Simulation summary

With rSCAN, we obtain for cubic Ti3InN in Pm-3m (ε_[001] = -1.6%, uniaxial) a calculated band gap of 0.0 eV.
Calculations on SrVSbO6 in P1 with vdW-DF-cx yield a calculated band gap of 1.8 eV.
Calculations on monoclinic Ta5Ag3 in C2/m (lattice parameters set to Mo5Ag3 values) with r2SCAN yield a calculated band gap of 0.0 eV.
With HSE06, we obtain for monoclinic Hf2S2SeTe in Cm (Cm ordering, 50% unlike pairs) (remark: doubtful: a label or description may not fit the structure that was computed) a calculated band gap of 0.5 eV.
Calculations on rhombohedral Pb2CdSn2S5 in R-3m (-0.5% equibiaxial strain in (0001)) with HSE06 yield a calculated band gap of 0.6 eV.
With HSE06, we obtain for tetragonal USiS in P4/nmm a calculated band gap of 0.0 eV.
With M06-SX, we obtain for rhombohedral Sc6ZnHgN2 in R32 a calculated band gap of 0.0 eV.
Calculations on hexagonal ZnSnSSe in P63mc (-0.5% equibiaxial strain in (0001)) with MS-PBEl yield a calculated band gap of 0.9 eV.